NH2 on Ru(0001) with one hcp-hollow O per four surface Ru atoms in a (2×2) arrangement, associative (non-dissociative) adsorption at 0.99 nm⁻² | vdW-DF2 | minimum N-Ru distance between adsorbate N and surface Ru 2.13 Å